{"formula": "Na6O6W", "sg": "R-3, No. 148", "case": "(21-34)-oriented surface", "xc": "DFT-r2SCAN", "surface energy [J/m2]": 0.7}
{"formula": "Ni4B3", "sg": "C2/c", "case": "(001) surface, no spin", "xc": "DFT-r2SCAN", "surface energy [J/m2]": 2.1}